## β-phase Si3N4 (0001) surface with areal densities of 6.0 NH2/nm² and 6.0 NH/nm², cell's unreacted N-H bonds (19, held in place) around the step N-H* + Si(nPr)Cl3 → N-Si(nPr)Cl2* + HCl, 1.5 nm² cell
PBEsol Born charges results
remark: not checked against measurements; the product may have lower forms; rough, from few k-points
sum of the infrared intensities of their stretching vibrations after the step, for light polarized along the surface normal: 163 km/mol

## fully H-covered Si(110) surface (one terminal H per first-layer Si), cell's unreacted Si-H bonds (7, held in place) around the step Si-H* + MoO2Cl2 → Si-MoO2Cl* + HCl, 1.3 nm² cell
PBEsol Born charges results
remark: not checked against measurements; rough, from few k-points
integrated molar absorption coefficient summed over their IR stretching bands (before the step, field normal to the surface): 56 km/mol

## Ge(001)-(2×1) surface terminated with hydrogen except at the reaction site, cell's unreacted Ge-H bonds (15, held in place) around the step GeH3* → GeH* + H2(g) (at the two atoms of one dimer (Ge-GeH3 and Ge-H)), 2.6 nm² cell
PBEsol Born charges results
remark: not checked against measurements; rough, from few k-points
integrated molar absorption coefficient summed over their IR stretching bands (before the step, field normal to the surface): 329 km/mol

## amorphous SiO2 with 4.1 OH per nm², cell's unreacted O-H bonds (4, held in place) around the step O-H* + SiH2I2 → O-SiH2I* + HI, 1.5 nm² cell
PBEsol Born charges results
remark: not checked against measurements; one small patch, and a learned potential made the glass; the product may have lower forms; rough, from few k-points
sum of the infrared intensities of their stretching vibrations after the step, for light polarized along the surface normal: 28 km/mol

## otherwise H-covered 3C-SiC(001)-2×1, cell's unreacted Si-H bonds (13, held in place) around the step C2H2(g) → C2H2* (at the two atoms of one dimer (bare Si and bare Si)), 1.5 nm² cell
PBEsol Born charges results
remark: not checked against measurements; rough, from few k-points
integrated molar absorption coefficient summed over their IR stretching bands (before the step, field normal to the surface): 125 km/mol